compound; symmetry; system; theory; remark; result
Sr4BiI5; C2/m, #12; Te dopant on an I site, site 4i at 0.33 0 0.15; r²SCAN+rVV10 with HSE06 band edges; further charges may be stable; PL FWHM (300 K, electron capture, initial charge 0) 0.30 eV
BaGa2Si2O8(11-1) surface; C2/c, #15; GaSi-terminated, with 2 O beneath, from the bulk band edges; r2SCAN; -; E_vac − E_CBM 2.4 eV
IrS2 (iridium disulfide); Pnma, #62; Ir monovacancy, site 4c at 0.3 0.25 0.06; r²SCAN with HSE06 band edges; further charges may be stable; "number of unpaired electrons in the -1 charge state 2; number of unpaired electrons in the -2 charge state 1; number of unpaired electrons in the -3 charge state 0.00"
CsCl-type CaPd; Pm-3m; (111) surface, ending in half a plane of Pd over Ca; r2SCAN; -; work function Φ 3.1 eV
Pt2Al(100) surface; Pnma, #62; Al-terminated, with Pt beneath; r2SCAN; -; surface energy σ 1.9 J/m2
TiRuP(10-10) surface; P-62m, #189; TiRuP-terminated, with Ru beneath and, on the other side, Ru-terminated, with P beneath; r2SCAN; -; "average surface energy of the two slab faces 2.24 J/m2; average isotropic surface stress (positive = tensile) 4.1 N/m"
Ba3Al5; P63/mmc; (10-11) surface, ending in Al over Ba and, on the other side, ending in Ba over Al; r2SCAN; -; "average surface energy of the two slab faces 0.63 J/m2; average isotropic surface stress (positive = tensile) 0.1 N/m"
C14H8AgN5(13-1) surface; C2/c, #15; NH-terminated, with H, H, NH and 2 H beneath; r²SCAN+rVV10; -; surface energy σ 0.2 J/m2
ordered Ge0.5Si0.5O2; P3_121, #152; N dopant on an O site, site 6c at 0.13 0.72 0.79; r²SCAN with HSE06 band edges; -; "number of unpaired electrons in the +1 charge state 2; number of unpaired electrons in the 0 charge state 1; number of unpaired electrons in the -1 charge state 0.00"
CsMgH3; R-3m; K on Cs's site, site 3a at 0 0 0, in equilibrium with the phases into which the crystal would decompose; r²SCAN with HSE06 band edges; further charges may be stable; charge-state 0 formation energy (EF at the VB maximum) 0.27 eV
NaCl-type yttrium monoselenide; -; interstitial Se diffusion, path: the easiest; r²SCAN on a learned potential's paths; -; E_mig 0.30 eV
HfO2 (hafnium oxide); Pca2_1, #29; La dopant on a Hf site; HSE06; -; PL FWHM (300 K, electron capture, initial charge 0) 0.81 eV
UFe3B2(10-10) surface; P6/mmm, #191; UFe-terminated, with B beneath and, on the other side, B-terminated, with 2 Fe beneath; r2SCAN; -; "average surface energy of the two slab faces 2.43 J/m2; average isotropic surface stress (positive = tensile) 2.0 N/m"
Ag2B2SeS3; C2, #5; B monovacancy; r²SCAN with HSE06 band edges; -; "number of unpaired electrons in the +1 charge state 0.00; number of unpaired electrons in the 0 charge state 1; number of unpaired electrons in the -1 charge state 0.00; number of unpaired electrons in the -3 charge state 0.00"
baddeleyite (zirconia); -; complex of a Cl dopant on an O site and an O monovacancy; HSE06; -; "Eb (Cl_O[+] + V_O[2+] ⇌ (Cl_O-V_O)[3+], energy cost of separating the pair) 0.49 eV; Eb (Cl_O[+] + V_O[+] ⇌ (Cl_O-V_O)[2+], energy cost of separating the pair) 0.28 eV; Eb (Cl_O[+] + V_O[0] ⇌ (Cl_O-V_O)[+], energy cost of separating the pair) 0.21 eV; Eb (Cl_O[0] + V_O[0] ⇌ (Cl_O-V_O)[0], energy cost of separating the pair) 0.36 eV; Eb (Cl_O[0] + V_O[−] ⇌ (Cl_O-V_O)[−], energy cost of separating the pair) 0.33 eV; Eb (Cl_O[−] + V_O[−] ⇌ (Cl_O-V_O)[2−], energy cost of separating the pair) 0.29 eV"
BaYCuTe2Se; Cmcm, #63; Mg dopant on a Cu site, in the growth that favours it most; r²SCAN+rVV10 with HSE06 band edges; -; formation energy ΔEf with the Fermi level at the center of the bandgap 0.53 eV
LiGdCl4; I41/a; (001) surface, ending in 2 Cl over LiGd; r2SCAN; -; sphere-integrated magnetic moment of the topmost gadolinium atoms 6.94 μB
BaSr2AlO4F; I4/mcm, #140; O monovacancy; r²SCAN with HSE06 band edges; -; free-to-bound emission linewidth at 300 K (hole capture in charge state 0) 0.63 eV
YAlGe; Cmcm; (001) surface, ending in Al over YGe; r2SCAN; -; work function Φ 4.3 eV
AgCuGa2O4; P-6m2, #187; Ga antisite on the Cu site; r²SCAN with HSE06 band edges; further charges may be stable; PL FWHM (300 K, electron capture, initial charge +2) 0.35 eV
Cd4OS3; Pmn2_1, #31; S antisite on the Cd site, site 2a at 0 0.82 0.45; r²SCAN with HSE06 band edges; -; "ZPL (e⁻ capture at q = +1) 0.90 eV; Franck–Condon relaxation energy on electron trapping by the +1 charge state 0.70 eV; average vibrational quantum for electron capture by a centre of charge +1 24 meV; classical barrier for nonradiative electron capture in the +1 charge state 0.01 eV"
Sc2AuGa2; P4/mbm; (100) surface, ending in half a plane of Au over Ga; r2SCAN; -; surface energy σ 1.6 J/m2
CuMgVO4; Cmcm; N on O's site, site 8f at 0 0.24 0.53; HSE06; further charges may be stable; "charge-state transition level (−/0) referenced to the VBM 0.92 eV; charge-state transition level (−/0) under the CBM 1.72 eV"
KPt2S3; R-3m; F on S's site, in the growth that favours it most; r²SCAN with HSE06 band edges; -; formation energy ΔEf with the Fermi level at the center of the bandgap 2.52 eV